ruthenium [P63/mmc], ordered alloy with Co on 1 of 16 Ru sites, electrically neutral P-6m2 cell of Ru15Co, tensile test along [0001], fully relaxed apart from the imposed strain; DFT (PBEsol) (remark: may be of another magnetic state); true tensile stress (at 1% tensile strain) 5.77 GPa; true tensile stress (at 2.5% tensile strain) 13.9 GPa; true tensile stress (at 5% tensile strain) 26.0 GPa; true tensile stress (at 7.5% tensile strain) 36.3 GPa; true tensile stress (at 8.8% tensile strain) 40.4 GPa; true tensile stress (at 10% tensile strain) 43.8 GPa
Si [P63/mmc], hexagonal-diamond structure, in tension along [10-10], other stresses relaxed; r2SCAN meta-GGA; true tensile stress (at 1% tensile strain) 1.81 GPa; true tensile stress (at 2.5% tensile strain) 4.46 GPa; true tensile stress (at 5% tensile strain) 8.62 GPa; true tensile stress (at 7.5% tensile strain) 12.4 GPa; true tensile stress (at 10% tensile strain) 15.6 GPa; true tensile stress (at 12.5% tensile strain) 18.2 GPa
cadmium sulfide [P63mc], wurtzite-type, stretched along [10-10] with transverse and shear stresses relaxed to zero; DFT (PBEsol); true tensile stress (at 1% tensile strain) 0.50 GPa; true tensile stress (at 2.5% tensile strain) 1.29 GPa; true tensile stress (at 5% tensile strain) 2.67 GPa; true tensile stress (at 7.5% tensile strain) 4.05 GPa; true tensile stress (at 10% tensile strain) 5.46 GPa; true tensile stress (at 12.5% tensile strain) 6.80 GPa
hafnium disilicide [Cmcm], C49 phase (c < a < b setting), uniaxial tension along [100], lateral stresses relaxed; r2SCAN meta-GGA; true tensile stress (at 1% tensile strain) 2.06 GPa; true tensile stress (at 2.5% tensile strain) 4.97 GPa; true tensile stress (at 5% tensile strain) 9.52 GPa; true tensile stress (at 7.5% tensile strain) 13.5 GPa; true tensile stress (at 10% tensile strain) 16.8 GPa
boron arsenide [F-43m], [100] tensile test at a constant confining pressure of 4 GPa, other stresses relaxed, stress and strain measured from the hydrostatically compressed state; DFT (PBEsol); true tensile stress (at 15% tensile strain) 37.4 GPa; true tensile stress (at 17.5% tensile strain) 42.4 GPa; true tensile stress (at 20% tensile strain) 46.9 GPa; true tensile stress (at 22.5% tensile strain) 50.7 GPa; true tensile stress (at 25% tensile strain) 53.1 GPa; true tensile stress (at 27.5% tensile strain) 54.8 GPa
germanium [Fd-3m], ordered alloy with Be on 1 of 16 Ge sites, electrically neutral R3m cell of Ge15Be, tensile test along [111], fully relaxed apart from the imposed strain; r2SCAN meta-GGA; true tensile stress (at 1% tensile strain) 1.32 GPa; true tensile stress (at 2.5% tensile strain) 3.02 GPa; true tensile stress (at 5% tensile strain) 5.51 GPa; true tensile stress (at 7.5% tensile strain) 7.97 GPa; true tensile stress (at 10% tensile strain) 10.5 GPa; true tensile stress (at 12.5% tensile strain) 12.5 GPa
tungsten disulfide [P63/mmc], 2H, tensile loading ∥ [2-1-10], uniaxial stress state; rev-vdW-DF2 (remark: the structure may change to another form before the highest stress); true tensile stress (at 15.3% tensile strain) 18.4 GPa; true tensile stress (at 15.6% tensile strain) 18.1 GPa; true tensile stress (at 15.9% tensile strain) 18.5 GPa; true tensile stress (at 16.2% tensile strain) 18.4 GPa; true tensile stress (at 17.5% tensile strain) 18.7 GPa; true tensile stress (at 20% tensile strain) 19.3 GPa
hafnium nitride [Fm-3m], tensile loading in the [110] direction, uniaxial stress state; r2SCAN meta-GGA; true tensile stress (at 1% tensile strain) 3.83 GPa; true tensile stress (at 2.5% tensile strain) 9.17 GPa; true tensile stress (at 5% tensile strain) 17.2 GPa; true tensile stress (at 7.5% tensile strain) 24.3 GPa; true tensile stress (at 10% tensile strain) 30.5 GPa; true tensile stress (at 12.5% tensile strain) 35.6 GPa
NbN [Fm-3m], under a constant hydrostatic pressure of 4 GPa, in tension along [100], other stresses relaxed, stress and strain counted from the hydrostatic state; DFT (PBEsol) (remark: in r2SCAN the structure is unstable, or nearly so, even before it's strained); true tensile stress (at 15% tensile strain) 34.4 GPa; true tensile stress (at 17.5% tensile strain) 33.7 GPa
titanium aluminide [P4/mmm], L1₀, uniaxial tension along [101], other stresses relaxed; r2SCAN meta-GGA (remark: run without spin, though a magnetic state lies lower at the highest stress); true tensile stress (at 1% tensile strain) 2.06 GPa; true tensile stress (at 2.5% tensile strain) 4.71 GPa; true tensile stress (at 5% tensile strain) 8.10 GPa; true tensile stress (at 7.5% tensile strain) 10.9 GPa; true tensile stress (at 10% tensile strain) 12.9 GPa; true tensile stress (at 12.5% tensile strain) 14.2 GPa
scandium nitride [Fm-3m], tensile loading in the [110] direction, uniaxial stress state; DFT (PBEsol) (remark: past the first instability in r2SCAN); true tensile stress (at 7.5% tensile strain) 24.4 GPa; true tensile stress (at 10% tensile strain) 30.3 GPa; true tensile stress (at 12.5% tensile strain) 35.1 GPa; true tensile stress (at 15% tensile strain) 39.1 GPa; true tensile stress (at 17.5% tensile strain) 42.2 GPa; true tensile stress (at 20% tensile strain) 44.4 GPa
zinc sulfide [F-43m], tensile loading in the [100] direction, uniaxial stress state; DFT (PBEsol); true tensile stress (at 1% tensile strain) 0.59 GPa; true tensile stress (at 2.5% tensile strain) 1.54 GPa; true tensile stress (at 5% tensile strain) 3.24 GPa; true tensile stress (at 7.5% tensile strain) 5.07 GPa; true tensile stress (at 10% tensile strain) 7.00 GPa; true tensile stress (at 12.5% tensile strain) 9.03 GPa
BeTe [F-43m], in tension along [100], other stresses relaxed; r2SCAN meta-GGA (remark: past the first instability in r2SCAN); true tensile stress (at 45% tensile strain) 25.4 GPa; true tensile stress (at 47.5% tensile strain) 25.5 GPa; true tensile stress (at 50% tensile strain) 25.2 GPa; true tensile stress (at 52.5% tensile strain) 24.9 GPa
aluminum arsenide [F-43m], tensile loading in the [210] direction, uniaxial stress state; DFT (PBEsol); true tensile stress (at 1% tensile strain) 0.90 GPa; true tensile stress (at 2.5% tensile strain) 2.26 GPa; true tensile stress (at 5% tensile strain) 4.48 GPa; true tensile stress (at 7.5% tensile strain) 6.60 GPa; true tensile stress (at 10% tensile strain) 8.56 GPa; true tensile stress (at 12.5% tensile strain) 10.3 GPa
gallium oxide [R-3c], corundum structure, uniaxial tension along [10-10], all other stress components relaxed; RPBE; true tensile stress (at 1% tensile strain) 2.33 GPa; true tensile stress (at 2.5% tensile strain) 5.41 GPa; true tensile stress (at 5% tensile strain) 9.34 GPa; true tensile stress (at 6.2% tensile strain) 10.6 GPa; true tensile stress (at 7.5% tensile strain) 11.2 GPa; true tensile stress (at 8.4% tensile strain) 11.3 GPa
platinum dialuminide [Fm-3m], fluorite type, uniaxial deformation normal to (100), transverse strains held at zero; RPBE; true tensile stress (at 18% tensile strain) 18.9 GPa; true tensile stress (at 21% tensile strain) 20.8 GPa; true tensile stress (at 24% tensile strain) 22.3 GPa
cobalt monosilicide [P213], B20 structure, uniaxial tension along [100]; DFT (PBEsol); true tensile stress (at 1% tensile strain) 2.99 GPa; true tensile stress (at 2.5% tensile strain) 7.04 GPa; true tensile stress (at 5% tensile strain) 12.3 GPa; true tensile stress (at 7.5% tensile strain) 16.2 GPa; true tensile stress (at 10% tensile strain) 18.9 GPa; true tensile stress (at 12.5% tensile strain) 20.7 GPa
titanium nitride [Fm-3m], ordered alloy with Fe on 1 of 8 Ti sites, neutral Ti7FeN8 cell of symmetry Fm-3m, in tension along [100], other stresses relaxed; DFT (PBEsol); true tensile stress (at 13.1% tensile strain) 31.9 GPa; true tensile stress (at 13.4% tensile strain) 31.8 GPa; true tensile stress (at 13.8% tensile strain) 29.6 GPa
silica [P42/mnm], rutile-type structure, uniaxial tension along [001], other stresses relaxed; r2SCAN meta-GGA (remark: past the first instability in r2SCAN); true tensile stress (at 32.5% tensile strain) 63.6 GPa
tungsten carbide [P-6m2], WC prototype, uniaxial deformation normal to the (0001) plane, zero transverse strain; RPBE (remark: past the first instability in r2SCAN); true tensile stress (at 33% tensile strain) 98.3 GPa